Simulation summary

aqueous YF$_2$(H$_2$O)-OY(OH)$_2$(H$_2$O) + H$_2$O$_2$ reaction (Y–O cleaved, etchant O–O bond preserved, Y$_2$O$_3$ cluster model), 3 additional explicit H₂O, etchant at 1 mol L⁻¹, path starting with binding of the new group at the metal center by LC-ωPBE-D3(BJ)/SMD//B3LYP-D4 (remark: this method missed its lab check; the metal has fewer neighbors than in many solids, so may react far more easily than its film; the metal may hold too few waters; ωB97M-V's barriers on metals are below measured ones; forms with a further bridge, which can be much lower, were left out) => Gibbs energy barrier at 25 °C (largest rise from the reactants or any minimum reached first) 38.1 kJ/mol, log10 of the Eyring rate per bond in s⁻¹ (25 °C, 1 mol/L of etchant) 6.1
amorphous InGaZnO$_4$ quenched at 3 K/ps, Ga atom (neighbours O at 1.90, 1.92, 1.97, 1.98 and 1.99 Å; nearest metal Zn at 2.80 Å; 3.74 Å from the defect) at interstitial H (charge 0; as H on metal; nearest metals Zn at 1.7 Å, Ga at 2.2 Å, Ga at 2.7 Å, In at 2.9 Å and Zn at 3.2 Å) by LAK on r2SCAN geometries (remark: a learned potential made the glass; the isotropic part lacks core polarization; this form is never the stable one in HSE06) => isotropic ⁶⁹Ga hyperfine coupling -41.9 MHz, principal ⁶⁹Ga hyperfine value (smallest in size) -40.5 MHz, principal ⁶⁹Ga hyperfine value (middle in size) -42.5 MHz, principal ⁶⁹Ga hyperfine value (largest in size) -42.7 MHz
8-cation-layer unsupported (100) slab of anatase TiO$_2$ (space group I41/amd), (2×1) surface cell, 4 × (O → NH) substitution per face per 72 Å² by r2SCAN+rVV10 (remark: not checked against measurements) => effective coordination number in cation layer 1 (counted from the surface, mean of both faces) 4.6, effective coordination number in cation layer 2 (counted from the surface, mean of both faces) 5.7, effective coordination number in cation layer 3 (counted from the surface, mean of both faces) 5.9, effective coordination number in cation layer 4 (counted from the surface, mean of both faces) 5.9
amorphous In-Ga-Zn-O (In:Ga:Zn = 10:1:1), O atom (bonded to 3 In and 1 Ga; 3.47 Å from the defect) at interstitial H (charge -1; as H on metal; nearest metals In at 1.8 Å, In at 2.1 Å, In at 2.9 Å, In at 2.9 Å and In at 3.2 Å) by LAK on r2SCAN geometries (remark: such values missed their lab check; a learned potential made the glass; usually not the lowest form at this charge) => quadrupole coupling C_Q of ¹⁷O 2.81 MHz
surface reaction between MoF$_5$* and SiH$_3$* giving MoF$_4$* and SiH$_3$F* on molybdenum (110) by optB88-vdW//rev-vdW-DF2 (remark: the same calculation in rev-vdW-DF2 missed its lab check; the path may rise further; only an estimate, as no saddle converged) => activation barrier from the separately adsorbed reactants 0.30 eV
CuAu3 (space group Pm-3m) by r2SCAN (remark: not checked against measurements) => product ρλ of resistivity and mean free path (constant mean free path) 10.3 ×10⁻¹⁶ Ω m²
bare tungsten(110), reaction [C5H7O2]* + MoCl5 → Cl* + [C5H7O2]MoCl4* at a full inhibitor layer of acetylacetone (enol) (bound by Hacac → C5H7O2* + ½ H2; 2.7 per nm²), at a gas pressure of 10 Pa, in a 1.48 nm² simulation cell by transition-state theory on optB88-vdW//r2SCAN+rVV10 (remark: not checked against measurements; a lower path may exist; from a constrained structure, not a true saddle; the top may be a constrained point on the way into the layer; with estimated vibrations) => Arrhenius activation energy of the reaction from the adsorbed state (400 °C) 0.57 eV, log10 of the rate constant of the reaction from the adsorbed state in s⁻¹ (400 °C) 9.3, log10 of the forward rate per site in s⁻¹, ignoring the reverse reaction (400 °C) 2.2
0.25 ML O(hcp)/Ru(0001)-(2×2), surface Ru atom (bonded to 9 Ru, and to F of the adsorbate; 1.2 Å below the adsorbate-free surface's top heavy atom; one of 2 alike) beside reacted F2 (split into 2 × F (on Ru)), surface concentration Γ = 0.99 nm⁻² by r2SCAN ΔSCF on r2SCAN+rVV10 geometries (remark: its lab check passed, but had no case like this; other products may be lower) => core-level Ru 3d5/2 binding energy (from the Fermi level, calibrated to one measured line) 280.04 eV, core-level Ru 3d5/2 binding-energy shift (relative to the substrate's own line) 0.05 eV, initial-state part of the Ru 3d5/2 shift (relative to the substrate's own line) 0.13 eV, final-state (screening) part of the Ru 3d5/2 shift (relative to the substrate's own line) -0.08 eV
the reaction Ti(CH3)2Cp2* → Ti(cyclo[CCHCHCHCH])(CH3)2(Cp)* + H* on Si-terminated C54-TiSi2(111) precovered with 17.6 Ti per nm², 1.82 nm² cell by rev-vdW-DF2 (remark: this method missed its lab check on clean surfaces' barriers; the program warned about an electronic state; it may split as it lands; the barrier may be too low, as DFT didn't follow the whole path) => activation barrier from the adsorbed reactant 0.07 eV
gas-phase reaction AsH2(NEt2) → AsH2 + NEt2 by a collision-limit estimate on ωB97M(2)//PBE0-D3(BJ) (remark: not checked against measurements) => log10 of an upper bound on the high-pressure rate constant in s⁻¹ (200 °C) -6.2, log10 of an upper bound on the high-pressure rate constant in s⁻¹ (300 °C) -1.9, log10 of an upper bound on the high-pressure rate constant in s⁻¹ (400 °C) 1.1
freestanding ZrO$_2$ membrane with (001) faces and 4 cation layers, derived from the polar oIII polymorph (Pca2_1), c-axis polarization, per 27 Å² cell: 1 extra OH⁻ on the positive side, 1 extra H⁺ on the negative side by r2SCAN+rVV10 (remark: not checked against measurements) => surface stress along the cell's 5.06 Å edge (positive if tensile) 1.79 N/m, surface stress perpendicular to the cell's 5.06 Å edge (positive if tensile) -0.48 N/m, magnitude of the shear surface stress along the cell's 5.06 Å edge 2.37 N/m
SiC (space group F$\bar{4}$3m, #216), anti-phase boundary on the (110) plane, with lateral offset from the ideal structure, compressive in-plane strain of 2% along both axes by r2SCAN => expansion normal to the fault 0.10 Å
atomic Cl adlayer on Si-terminated Mo$_5$Si$_3$(110), lateral cell area: 1.01 nm² by optB88-vdW//rev-vdW-DF2 (remark: not checked against measurements; the surface itself rearranges) => mean formation energy per adsorbate (14.9 per nm², against Cl2(g)) -1.11 eV
reaction AlH$_3$F* + TiF$_3$* → TiHF$_3$* + AlH$_2$F* on the Al-terminated Al$_3$Ti(110) surface by RPBE//rev-vdW-DF2 (remark: this method puts whole depositions too far uphill) => reaction energy (each species adsorbed separately) -0.66 eV
monoclinic HfO$_2$ (space group P2$_1$/c, #14), interstitial Ir, net spin moment: 0 μB for charge +1, 1 μB for charge 0 by DD-r2SCAN (remark: one charge is never the lowest (negative U); such values missed their lab check) => relaxation energy (charge +1, from the geometry of charge 0) 2.11 eV, Huang Rhys factor (charge +1, from the geometry of charge 0) 85, effective phonon energy (charge +1, along the +1/0 configuration coordinate) 22 meV, relaxation energy (charge 0, from the geometry of charge +1) 0.79 eV, Huang Rhys factor (charge 0, from the geometry of charge +1) 30, effective phonon energy (charge 0, along the +1/0 configuration coordinate) 19 meV
CH$_3$-capped (101) facet of SiO$_2$ in the α-cristobalite phase with 4.9 Si–CH$_3$ bonds per nm², C atom (bonded to 3 H and Al; one of 2 alike) of intact adsorbed AlMe2Cl, surface concentration Γ = 0.61 nm⁻² by r2SCAN on r2SCAN+rVV10 geometries => Bader charge of C (ground state) -0.69 e, Bader charge of C (with the core hole, counting its charge) -1.38 e, adsorbate's gain of Bader electrons with the core hole (which overstates the charge transfer) 0.08
amorphous In-Ga-Zn-O (In:Ga:Zn = 2:1:1), Ga atom (bonded to 4 O at 1.87 Å), quenched sample no. 7, free of defects by r2SCAN (remark: such values missed their lab check; a learned potential made the glass) => quadrupole coupling C_Q of ⁷¹Ga 14.4 MHz, field-gradient asymmetry η 0.26
isolated surface vacancy on fcc-Rh(311), non-reconstructed surface by PBEsol (remark: not checked against measurements) => formation energy (against the bulk) 0.52 eV
β-Si3N4 (space group P63/m), Au on Si's site, net spin 1 μB at charge 0 and 0 μB at charge -1 by DD-r2SCAN + one-dimensional multiphonon theory with HSE06 coupling (remark: the spin is unsure; from an extrapolated curve; near or past the s-wave limit, so it only shows fast capture; depends on where the coupling is taken; such values missed their lab check badly, and real capture can be far faster) => direct multiphonon capture cross-section at 300 K (hole capture at charge -1) 4.9e-17 cm²
ZrCl4 adsorbed on hydroxylated bixbyite In2O3(111), with 3.4 bridging OH per nm², coverage 0.56 per nm², intact by HSE06-D3//r2SCAN+rVV10 (remark: not checked against measurements; at best metastable, as a reacted form is lower in r2SCAN+rVV10; a bond of the surface opens) => adsorption energy (negative if bound) -3.25 eV
Si(110), with one H on each top Si atom, etch step H2O2(g) → H2O (near the surface, with no covalent bond to it) + O (on the site's own Si and its neighbour Si), with the surface's Si-Si parted (the first reaction of H2O2 near the Si-Si back bond of (*Si)(*SiH)2Si(OH)), 1.25 nm² cell by RPBE//r2SCAN+rVV10 (remark: not checked against measurements) => adsorption energy before reaction (negative if bound) -0.03 eV, reaction energy (from the separated reactants to the product) -4.34 eV
monoclinic ZrO$_2$ (P21/c) alloyed with Y and Mo at 12.5% and 6.25% of the metal sites, respectively, no applied stress, one SQS realization with cell contents Zr$_{26}$Y$_4$Mo$_2$O$_{64}$ by r2SCAN+rVV10 => monoclinic angle 98.9 degrees, volume per cation site 35.33 Å³
[MoO$_2$(C$_7$H$_5$O$_3$)(OH)(H$_2$O)] in aqueous solution, distorted octahedral, singlet, ligand bound by 1 carboxyl O and 1 phenolic O, protonated at carboxyl O; ligand, in any protonation state: salicylate by ωB97M-V/SMD//B3LYP-D4 with no outer waters => Wiberg bond order from Mo to the ligand's phenolic O 0.61, Wiberg bond order from Mo to the ligand's carboxyl O 0.21, lowest Wiberg bond order from Mo to oxo 1.71, highest Wiberg bond order from Mo to oxo 1.73, Wiberg bond order from Mo to hydroxide 0.77, Wiberg bond order from Mo to water 0.16
MoSi$_2$ (space group I4/mmm, #139), C11b phase, tensile loading in the [001] direction with the other stresses relaxed, hydrostatic pressure fixed at 8 GPa, stress and strain measured from the hydrostatically loaded state by r2SCAN => transverse strain (perpendicular to the load and to [100], at 1% tensile strain) -0.2 %, transverse strain (perpendicular to the load and to [100], at 2.5% tensile strain) -0.5 %, transverse strain (perpendicular to the load and to [100], at 5% tensile strain) -0.9 %, transverse strain (perpendicular to the load and to [100], at 7.5% tensile strain) -1.4 %, transverse strain (perpendicular to the load and to [100], at 10% tensile strain) -1.8 %